According to DFT-PBEsol, the band of the rock of CH3 bonded to C (mixed with the C-C stretch of CH3 bonded to C; N-C stretch of CH3 bonded to N; the 3rd highest in wavenumber of 4 such; 2 modes per cell) at the reacting site after the step Hf(NEtMe)4 → Hf(NEtMe)3* + NEtMe* on clean (100) face of silicon with p(2×2)-ordered buckled dimers (1.2 nm² surface cell) (remark: not checked against measurements; the product may have lower forms; rough, from few k-points) has an absolute IR intensity A per cell (E ∥ surface, both directions summed) of 160 km/mol.
According to r2SCAN+rVV10, the band of the bend of OH bonded to Si (one mode per cell) at the reacting site after the step O-H* + O-Hf(NEtMe)3* → (O)2Hf(NEtMe)2* + HNEtMe (earlier: Hf(NEtMe)4 binds at O-H and loses NEtMe as HNEtMe) on amorphous SiO2 slab bearing 4.1 OH per square nanometer of surface (1.5 nm² surface cell) (remark: not checked against measurements; one small patch, and a learned potential made the glass; the product may have lower forms) has a surface-normal component of the infrared intensity per cell of 3.9 km/mol.